First-principles data

Bi2O2(SO4) (space group C2/c, no. 15), interstitial lithium | the study of a defect (r2SCAN, against HSE06's band edges) | ΔH_f of the defect at E_F = E_VBM + E_g/2 in its most favorable growth limit 1.17 eV | ΔE_f of the interstitial (E_F at mid-gap, μ of the pure element) -1.56 eV